With PBEsol on HSE06 geometries, we obtain for a titanium–lithium defect pair (Ti(Hf)–Liᵢ) in monoclinic HfO₂ [P2₁/c, no. 14] (charge 0, spin 1/2, about C1 symmetry, nucleus: Hf with 7 O at 2.04 to 2.25 Å, 3.37 Å from the atom with the most spin) (remark: hardly checked against measurements for such a metal; the isotropic part lacks core polarization) an A_iso(¹⁷⁷Hf) of 8.17 MHz and a ¹⁷⁷Hf dipolar HFC A_dip (A∥ = A_iso + 2A_dip) of -0.24 MHz.